Computed values

Formula	Symmetry	Method	Free-carrier plasma frequency [eV]	rms Fermi velocity ⟨v_F²⟩^(1/2) [×10⁵ m/s]	λ × ρ$_{0}$ [×10⁻¹⁶ Ω m²]	ħω_p,min [eV]	Drude plasma energy (maximum over directions) [eV]	Resistivity × MFP along the best axis [×10⁻¹⁶ Ω m²]
orthorhombic AgCa$_{2}$	Pnma	r2SCAN	3.57	4.77	19.5	3.50	3.64	18.8
tetragonal AuPd$_{5}$Te	P4/mmm	r2SCAN	4.96	6.09	13.0	4.57	5.67	9.89
hexagonal GaAg$_{2}$Ba	P6$_{3}$/mmc	r2SCAN	4.94	6.99	16.3	1.93	5.89	11.8
LaNi2In2	C2/m	r2SCAN	3.98	4.78	15.7	3.68	4.46	13.4
rhombohedral Ni$_{15}$Co$_{2}$Sc$_{2}$	R$\bar{3}$m	r2SCAN	3.33	2.33	14.4	3.29	3.41	13.5
orthorhombic IrRhTi$_{2}$	Cmcm	r2SCAN	2.35	2.74	26.8	1.34	3.07	15.3
YAu2Sn2	P21/m	r2SCAN	3.69	6.60	25.8	2.35	4.83	15.6
orthorhombic CuPd$_{4}$W	Pmmm	r2SCAN	5.23	5.42	10.3	4.12	6.61	6.80